DFT results

Formula; Symmetry; System; Theory; Change in total supercell magnetisation on introducing a vacancy [Bohr magnetons]
La₂Ni₃Ir; #166; neutral lanthanum vacancy (V_{La}); r²SCAN; 0.00
Fe2Te4O11; P21/c; neutral Te vacancy; r2SCAN+U; 2